Simulation summary

compound & symmetry & case & method & remark & result \\
\hline
HfSn$_2$S$_6$ & - & Bi incorporated on the Sn sublattice (Bi$_\text{Sn}$) in a sheet, substituted fraction x = 1/8 & r²SCAN+rVV10 & - & work function 6.7 eV \\
Hf$_3$TiSe$_6$Te$_2$ & P2/m & neutral Se vacancy (V$_\text{Se}$) (next to 2 Hf and 1 Ti), vs. pure elements, 24 atoms/cell & HSE06+D3(BJ) & doubtful: it includes the strain energy of another functional's geometry & formation energy 4.0 eV \\
CdO & R3m & Cu incorporated on the Cd sublattice (Cu$_\text{Cd}$) (site 2 of 3), substituted fraction x = 1/21 & r²SCAN+D3(BJ) & - & net spin moment of the cell 1.074 μB; largest spin moment on one atom 0.693 μB \\
CaRh$_2$GaGe(100) surface & I4mm & 10.4 Å thin film & HSE & - & computed band gap 0.0 eV \\